Calculated properties

freestanding HfO₂ membrane with (001) faces and 6 cation layers, derived from the polar oIII polymorph (Pca2_1), polar axis c, 1×2 cell, with 2 × (OH⁻ added on the positive face and H⁺ added on the negative face), doped with 1 N for O and 1 F for O per 52 Å² cell, dopants in the outermost cation layer at the polarization's negative face by one-shot HSE06 on r²SCAN+rVV10 orbitals and geometries (remark: not checked against measurements; sensitive to the arrangement of H; the k-mesh can miss a band edge) -> ionisation energy (polarization's positive face) 7.64 eV, ionisation energy (polarization's negative face) 7.47 eV, electron affinity (polarization's positive face) 2.39 eV, electron affinity (polarization's negative face) 2.23 eV, calculated band gap (counting any surface states) 5.25 eV
freestanding ZrO₂ membrane with (001) faces and 6 cation layers, derived from the tetragonal P42/nmc polymorph, indexed on a 3.6 × 3.6 × 5.2 Å cell, with 2 × (O added as a peroxide) on each face per 26 Å² cell by r²SCAN+rVV10 (remark: the same calculation in HSE06 missed its lab check; the k-mesh can miss a band edge) -> ionisation energy (from the bulk band edge, mean of both faces) 8.34 eV
a free-standing (100) film of 16 cation layers cut from tetragonal (P42/nmc) Hf0.5Zr0.5O2, indexed on a 3.6 × 3.6 × 5.2 Å cell, Hf and Zr in alternate planes, bare by r²SCAN+rVV10 (remark: not checked against measurements; the k-mesh can miss a band edge) -> ionisation energy (mean of both faces) 5.87 eV, electron affinity (mean of both faces) 1.89 eV, calculated band gap (counting any surface states) 3.98 eV